Simulation summary

cubic Nb3Au(111)/tetragonal YVO4(100) by r²SCAN+rVV10 → shortest nearest-neighbor distance across the interface 2.02 Å, interfacial dipole energy -0.696 eV
cubic LaH2(111)/orthorhombic RuSb2(101) by r²SCAN+rVV10 → shortest nearest-neighbor distance across the interface 2.94 Å, interfacial dipole energy -2.12 eV
cubic C(111)/tetragonal MnO2(101) by r²SCAN+rVV10 → shortest nearest-neighbor distance across the interface 1.40 Å
tetragonal NbP(001)/tetragonal GeO2(100) by r²SCAN+rVV10 → shortest nearest-neighbor distance across the interface 1.91 Å, interfacial dipole energy -1.44 eV